Calculated properties

crystal  symmetry  functional  remark  result
PtSe4Y2  No. 14  r2SCAN+rVV10  -  density 6.68 g/cm³; cohesive energy 5.16 eV/atom
Sn2VO6  P21/c  r2SCAN+U+rVV10  the magnetic order is undecided  largest atomic moment 0.84 μB; magnetisation 0.12 T; lead of parallel spins over the best other order 0.0 meV per magnetic atom
La2Co2S5  Pm  r2SCAN+rVV10  -  formation energy -1.57 eV per atom
(01-12) BaMg2P2 surface  No. 164  r²SCAN  -  surface energy 0.72 J/m²